Calculated properties

Sc$_{2}$BC$_{2}$ [I4/mmm]
functional: DFT-r2SCAN
total magnetic moment per atom: 0.0 μ_B/atom

tetragonal silver tetraiodomercurate
functional: r²SCAN+D4
total magnetic moment per atom: 0.0 μ_B/atom

CsTmS2 [P63/mmc]
functional: r²SCAN+rVV10
ΔH$_{f}$: -2.2 eV/atom

Li$_{4}$Sr$_{3}$Ge$_{4}$ [Immm]
functional: r²SCAN+rVV10
atomic volume: 23 Å³ per atom